First-principles data

vdW-DF3-opt2 predicts that a (110) film of RhPt2Al3 (about 8 Å thick, with Cu for the outermost Al) has an electronic DOS in a window of about ±0.2 eV centered on the Fermi energy of 0.456 states/eV per atom.
SOGGA gives Sn on the Al site (8-fold site) in rhombohedral LaPt₄Al₃ [R3̄m, #166] (substitution level 1/21) an electronic DOS in a window of about ±0.4 eV centered on the Fermi energy of 0.312 states/eV per atom.
MACE-MPA-0 (machine-learned potential) gives a (010)-oriented monoclinic Zr₂Ta₃Ge₄ surface [P2₁/c, #14] (13.9 Å thick film) a surface energy γ of 2.0 J m⁻².
BEEF-vdW predicts that Sn on the In site in trigonal LaCuIn [P31m, #157] (substitution level 1/9) (remark: doubtful: it includes the strain energy of another functional's geometry) has a substitutional energy of -0.3 eV.
HISS predicts that a neutral C interstitial defect in hexagonal MgLaSn [P6₃/mmc, #194] (supercell of 36 atoms) has an electronic DOS in a window of about ±0.4 eV centered on the Fermi energy of 0.374 states/eV per atom.
HISS gives monoclinic In₄Ga₃P₃As₄ [Cm, #8] a calculated largest eigenvalue gap in the neighborhood of the Fermi level of 1.003 eV and a calculated E_gap (HOMO-LUMO) of 1.003 eV.
LDA predicts that a freestanding sheet of monoclinic ordered PtSe₁.₅Te₀.₅ [Pm, #6] (1L) (remark: doubtful) has a valence band maximum below the vacuum level of 5.3 eV.
HSE06 gives a (010)-oriented orthorhombic SrMgH₄ surface [Cmc2₁, #36] (13.3 Å thick film) a surface energy γ of 0.3 J m⁻².
r²SCAN gives hexagonal V₄C₂PS [P6̄m2, #187] a bulk modulus K of 222 GPa.
PBEsol predicts that a (110)-oriented tetragonal Ti₄NbRu₅ surface [P4/mmm, #123] (6.5 Å thick film) has a surface energy γ of 2.8 J m⁻².
HSE06 gives the (11-20) surface of B2NP [R3m] (7.3 Å film) (remark: doubtful: it includes the strain energy of another functional's geometry) a surface energy γ of 0.4 J m⁻².
PBEsol gives a (110)-oriented tetragonal ScPt₂Zn surface [P4/mmm, #123] (9.3 Å thick film) an electronic DOS in a window of about ±0.2 eV centered on the Fermi energy of 0.316 states/eV per atom.